When Pr4C2Cl5 (Immm, #71) is calculated with r²SCAN (remark: metallic, and in good metals electrons carry most of the heat), the electronic contribution to the thermal conductivity at room temperature (Wiedemann–Franz law) is 4.8 W/mK, the Pugh ratio (K/G) is 1.75, the compressional wave velocity is 3.86 km/s, the transverse wave speed c_T is 2.20 km/s, the mean sound speed is 2.44 km/s, the Debye temperature T_D is 251 K and the minimum lattice thermal conductivity is 0.55 W/mK.

When PtRh7 (Fm-3m, #225) is calculated with r²SCAN (remark: metallic, and in good metals electrons carry most of the heat), the electronic contribution to the thermal conductivity at room temperature (Wiedemann–Franz law) is 120 W/mK, the Pugh ratio (K/G) is 1.85, the compressional wave velocity is 5.97 km/s, the transverse wave speed c_T is 3.35 km/s, the mean sound speed is 3.72 km/s, the Debye temperature T_D is 461 K and the minimum lattice thermal conductivity is 1.2 W/mK.

We ran r²SCAN on PbPt5Si (P4/mmm, #123) (remark: metallic, and in good metals electrons carry most of the heat) and found that its electronic contribution to the thermal conductivity at room temperature (Wiedemann–Franz law) is 32 W/mK, its Pugh ratio (K/G) is 3.37, its compressional wave velocity is 4.00 km/s, its transverse wave speed c_T is 1.84 km/s, its mean sound speed is 2.08 km/s, its Debye temperature T_D is 243 K and its minimum lattice thermal conductivity is 0.66 W/mK.

When ordered RuGa0.5Al0.5 (Fm-3m, #225) is calculated with r²SCAN (remark: metallic, and in good metals electrons carry most of the heat), the electronic contribution to the thermal conductivity at room temperature (Wiedemann–Franz law) is 80 W/mK, the Pugh ratio (K/G) is 2.02, the compressional wave velocity is 6.36 km/s, the transverse wave speed c_T is 3.47 km/s, the mean sound speed is 3.87 km/s, the Debye temperature T_D is 486 K and the minimum lattice thermal conductivity is 1.3 W/mK.

When MoTi2Sb (P4/mmm, #123) is calculated with r²SCAN (remark: metallic, and in good metals electrons carry most of the heat), the electronic contribution to the thermal conductivity at room temperature (Wiedemann–Franz law) is 23 W/mK, the Pugh ratio (K/G) is 2.22, the compressional wave velocity is 5.70 km/s, the transverse wave speed c_T is 3.02 km/s, the mean sound speed is 3.38 km/s, the Debye temperature T_D is 389 K and the minimum lattice thermal conductivity is 0.98 W/mK.

When PtTe (R-3m) is calculated with r²SCAN+rVV10 (remark: metallic, and in good metals electrons carry most of the heat), the charge-carrier thermal conductivity LσT at room temperature calculated with r²SCAN is 55 W/mK, the Pugh ratio (K/G) is 2.37, the compressional wave velocity is 3.02 km/s, the transverse wave speed c_T is 1.57 km/s, the mean sound speed is 1.76 km/s, the Debye temperature T_D is 184 K and the minimum lattice thermal conductivity is 0.42 W/mK.

We ran r²SCAN on ordered IrGa0.5Al0.5 (P4/mmm, #123) (remark: metallic, and in good metals electrons carry most of the heat) and found that its κ_e at room temperature (Wiedemann–Franz, PBEsol+SOC) is 67 W/mK, its Pugh ratio (K/G) is 2.80, its compressional wave velocity is 5.02 km/s, its transverse wave speed c_T is 2.47 km/s, its mean sound speed is 2.77 km/s, its Debye temperature T_D is 345 K and its minimum lattice thermal conductivity is 0.97 W/mK.

When SrAg5 (P6/mmm) is calculated with r²SCAN (remark: metallic, and in good metals electrons carry most of the heat), the electronic contribution to the thermal conductivity at room temperature (Wiedemann–Franz law) is 94 W/mK, the Pugh ratio (K/G) is 2.94, the compressional wave velocity is 3.57 km/s, the transverse wave speed c_T is 1.72 km/s, the mean sound speed is 1.94 km/s, the Debye temperature T_D is 207 K and the minimum lattice thermal conductivity is 0.50 W/mK.